Q: What does r²SCAN give for NbAl3 in I4/mmm (D022 structure, in biaxial tension in (110), equal strains in the plane, free along its normal) (remark: past the first instability in r2SCAN)?
A: The lowest normal-mode frequency of a small supercell at biaxial strain ε = 14% (centre-of-mass translations omitted, negative for an unstable mode) is -0.82 THz.